Calculated properties

PBEsol on HSE06 geometries gives the Y$_{\mathrm{Al}}$–V$_{\mathrm{O}}$ complex in α-aluminum(III) oxide (space group R$\bar{3}$c, #167) (charge +1, spin 1/2, about C1 symmetry, nucleus: O with 4 Al at 1.87 to 1.96 Å, 3.29 Å from the atom with the most spin) an isotropic ¹⁷O hyperfine coupling a of -30.2 MHz, an axial ¹⁷O hyperfine coupling b (A∥ = a + 2b) of -5.88 MHz, a quadrupole coupling eQVzz/h of ¹⁷O of 2.08 MHz and a net spin on the atom (in its Voronoi cell) of 0.052 electrons. r2SCAN on HSE06 geometries gives the Sr$_{\mathrm{Hf}}$–Y$_{\mathrm{Hf}}$ complex in hafnium(IV) oxide (space group Pca2$_1$, #29) (charge 0, spin 1/2, about C1 symmetry, nucleus: O with 2 Hf at 2.10 to 2.12 Å, 1 O at 2.33 Å and 1 Sr at 2.47 Å, with the most spin) (remark: a lower, rearranged state exists; the electron may be partly the host's own; in a test radical the isotropic part was over 25% off the all-electron value) an isotropic ¹⁷O hyperfine coupling a of -84.4 MHz and an axial ¹⁷O hyperfine coupling b (A∥ = a + 2b) of -98.5 MHz.